CaGeTe2 in R-3m was studied in DFT-LDA, where its lowest Γ-point phonon frequency excluding acoustic modes (imaginary reported as negative) equals 77.82 cm-1.
RuAgZn2 in P4/mmm (on the lattice of RuCuZn2) was studied in GGA-PBEsol, where its lowest Γ-point phonon frequency excluding acoustic modes (imaginary reported as negative) equals 140.4 cm-1, its phonon-limited in-plane resistivity ρab at 300 K equals 3.744 micro-ohm cm, its ρph(300 K) along c equals 7.876 micro-ohm cm, its λ equals 0.116 and its average distance an electron travels between collisions at 300 K equals 26.29 nm.
Within GGA-PBEsol, ScYO2 in R-3m is found to have a lowest Γ-point phonon frequency excluding acoustic modes (imaginary reported as negative) of 91.10 cm-1.
Within r2SCAN meta-GGA, PtPdGe4 in P4/mmm is found to have a lowest Γ-point phonon frequency excluding acoustic modes (imaginary reported as negative) of 55.65 cm-1.
ScAgZn₂ in F-43m was studied in MACE-MPA-0 (machine-learned potential), where its lowest Γ-point phonon frequency excluding acoustic modes (imaginary reported as negative) equals 107.8 cm-1.
LaRhGe₃ in I4mm was studied in r2SCAN meta-GGA, where its lowest Γ-point phonon frequency excluding acoustic modes (imaginary reported as negative) equals 99.37 cm-1.
Within GGA-PBEsol, ordered Al₀.₇₅In₀.₂₅Se in Pm-3m (-0.8% uniaxial strain along [110]) is found to have a lowest Γ-point phonon frequency excluding acoustic modes (imaginary reported as negative) of 55.75 cm-1.
Within PBEsol+U, CaMoN₂ in P6₃/mmc is found to have a lowest Γ-point phonon frequency excluding acoustic modes (imaginary reported as negative) of 117.5 cm-1.